At the RPBE on r2SCAN geometries level, B_Ta in a-Ru50Ta50 (site average) (remark: not checked against measurements; a learned potential made the glass; only 1 site gave a value; sites were chosen for an easy hop of the host's atom) shows a migration barrier into a neighboring Ta vacancy of 0.84 eV.
According to r²SCAN, Cu on Ta's site in amorphous Ta50N32O18 (mean over sites) (remark: not checked against measurements; a learned potential made the glass; only 2 sites gave a value; sites were chosen for an easy hop of the host's atom) has a migration barrier into a neighboring Ta vacancy of 0.89 eV and a ΔQ relative to Ta self-diffusion (ΔE_m − E_b, vacancy mechanism, E_b > 0 for attraction) of -0.96 eV.
At the r²SCAN level, Al_Ta in a-TaN (site average) (remark: not checked against measurements; a learned potential made the glass; some hops don't start from their lowest state; some hops end in hardly any well; sites were chosen for an easy hop of the host's atom) shows a migration barrier into a neighboring Ta vacancy of 0.32 eV.
According to r²SCAN, B on Ta's site in amorphous Ta4N5 (mean over sites) (remark: not checked against measurements; a learned potential made the glass; some hops don't start from their lowest state; sites were chosen for an easy hop of the host's atom) has a migration barrier into a neighboring Ta vacancy of 0.94 eV.
According to PBEsol on r2SCAN geometries, Rh_Ta in a-Ta50N32O18 (site average) (remark: not checked against measurements; a learned potential made the glass; some hops end in hardly any well; sites were chosen for an easy hop of the host's atom) has a migration barrier into a neighboring Ta vacancy of 2.03 eV.
According to r²SCAN, Mg_Ta in a-TaC (site average) (remark: not checked against measurements; a learned potential made the glass; other atoms move most in some hops; some hops don't start from their lowest state; only 2 sites gave a value; sites were chosen for an easy hop of the host's atom) has a migration barrier into a neighboring Ta vacancy of 0.82 eV and a ΔQ relative to Ta self-diffusion (ΔE_m − E_b, vacancy mechanism, E_b > 0 for attraction) of -0.76 eV.
According to r²SCAN, Rh_Ta in a-Ta4N5 (site average) (remark: not checked against measurements; a learned potential made the glass; sites were chosen for an easy hop of the host's atom) has a migration barrier into a neighboring Ta vacancy of 0.96 eV.
According to RPBE on r2SCAN geometries, Al_Ta in a-Ta50C25N25 (site average) (remark: not checked against measurements; a learned potential made the glass; some hops end in hardly any well; only 2 sites gave a value; sites were chosen for an easy hop of the host's atom) has a migration barrier into a neighboring Ta vacancy of 0.10 eV and a ΔQ relative to Ta self-diffusion (ΔE_m − E_b, vacancy mechanism, E_b > 0 for attraction) of -1.48 eV.
According to PBEsol on r2SCAN geometries, Sn_Ta in a-Ru37Ta37N26 (site average) (remark: not checked against measurements; a learned potential made the glass; only 1 site gave a value; sites were chosen for an easy hop of the host's atom) has a migration barrier into a neighboring Ta vacancy of 0.70 eV.
According to r²SCAN, Li on Ta's site in amorphous TaN (mean over sites) (remark: not checked against measurements; a learned potential made the glass; some hops end in hardly any well; sites were chosen for an easy hop of the host's atom) has a migration barrier into a neighboring Ta vacancy of 0.16 eV.
According to RPBE on r2SCAN geometries, Zn_Ta in a-TaN (site average) (remark: not checked against measurements; a learned potential made the glass; only 1 site gave a value; sites were chosen for an easy hop of the host's atom) has a migration barrier into a neighboring Ta vacancy of 0.02 eV.
According to r²SCAN, Au_Ta in a-Ta50N32O18 (site average) (remark: not checked against measurements; a learned potential made the glass; only 2 sites gave a value; sites were chosen for an easy hop of the host's atom) has a migration barrier into a neighboring Ta vacancy of 2.09 eV.